DFT results

When Li3Ag3Pb2 [R3m] is calculated with r2SCAN, the mass per unit volume is 8.26 g/cm3, the energy above the lowest-energy combination of other phases is 32 meV/atom, the cohesive energy Ec is 2.57 eV atom⁻¹ and the DOS(EF) is 0.25 per eV per atom. We ran r2SCAN+rVV10 on TlHoS2 [R-3m] and found that its mass per unit volume is 7.08 g/cm3 and its energy above the lowest-energy combination of other phases is -41 meV/atom. We ran r2SCAN on NaBaNiH3 [P6_3/mmc] and found that its mass per unit volume is 4.26 g/cm3, its energy above the lowest-energy combination of other phases is 43 meV/atom and its cohesive energy Ec is 2.83 eV atom⁻¹. When CsHF2 (tetragonal, I4/mcm) is measured, the density is 3.86 g/cm³ (298 K). When cesium bifluoride [Immm] is calculated with r2SCAN, the mass per unit volume is 3.35 g/cm3 and the cohesive energy Ec is 3.60 eV atom⁻¹. In the lab, BaWO4 (tetragonal, I41/a) shows a density of 6.4 g/cm³. We ran r2SCAN on BaWO4 [I41/amd] and found that its mass per unit volume is 5.52 g/cm3, its energy above the lowest-energy combination of other phases is 42 meV/atom and its cohesive energy Ec is 6.39 eV atom⁻¹. We ran PBE on NaBa [Pm-3m] and found that its mass per unit volume is 2.58 g/cm3, its energy above the lowest-energy combination of other phases is 32 meV/atom, its cohesive energy Ec is 1.47 eV atom⁻¹ and its DOS(EF) is 1.40 per eV per atom. Measurements on BN (P63/mmc) find a density of 2.25 g/cm³ (layered, graphite-like). When boron nitride [P6_3/mmc] is calculated with r2SCAN+D4, the mass per unit volume is 2.16 g/cm3 and the energy above the lowest-energy combination of other phases is 12 meV/atom. When ThReSi3 [I4mm] is calculated with r2SCAN+rVV10, the mass per unit volume is 9.13 g/cm3, the cohesive energy Ec is 6.27 eV atom⁻¹ and the DOS(EF) is 0.465 per eV per atom. We ran r2SCAN on Rb2KYF6 [R-3] and found that its mass per unit volume is 3.46 g/cm3, its energy above the lowest-energy combination of other phases is 11 meV/atom and its cohesive energy Ec is 4.75 eV atom⁻¹. When CuHg2SbF6 [P-31m] is calculated with r2SCAN+rVV10, the mass per unit volume is 7.97 g/cm3, the energy above the lowest-energy combination of other phases is 78 meV/atom, the cohesive energy Ec is 3.14 eV atom⁻¹ and the DOS(EF) is 0.08 per eV per atom. When Rb2W4O13 [P6] (without spin polarization) is calculated with r2SCAN, the mass per unit volume is 6.57 g/cm3 and the cohesive energy Ec is 6.07 eV atom⁻¹. When LiMoN2 [P6_3/mmc] is calculated with r2SCAN, the mass per unit volume is 5.72 g/cm3, the cohesive energy Ec is 4.84 eV atom⁻¹ and the DOS(EF) is 0.626 per eV per atom. We ran r2SCAN on Mg4Hg2In2Te [I4/mmm] and found that its mass per unit volume is 6.86 g/cm3, its energy above the lowest-energy combination of other phases is 169 meV/atom, its cohesive energy Ec is 1.85 eV atom⁻¹ and its DOS(EF) is 0.30 per eV per atom. We ran r2SCAN+rVV10 on LiZr3SbTe3 [P2_1/m] and found that its mass per unit volume is 6.07 g/cm3, its energy above the lowest-energy combination of other phases is 75 meV/atom, its cohesive energy Ec is 4.70 eV atom⁻¹ and its DOS(EF) is 0.26 per eV per atom. We ran vdW-DF3-opt2 on K2CdF4 [I4/mmm] and found that its mass per unit volume is 3.47 g/cm3 and its energy above the lowest-energy combination of other phases is 30 meV/atom. When ScPO4 (tetragonal, I41/amd) is measured, the density is 3.7 g/cm³. We ran r2SCAN on scandium phosphate [Cmcm] and found that its mass per unit volume is 3.64 g/cm3, its energy above the lowest-energy combination of other phases is 64 meV/atom and its cohesive energy Ec is 6.21 eV atom⁻¹.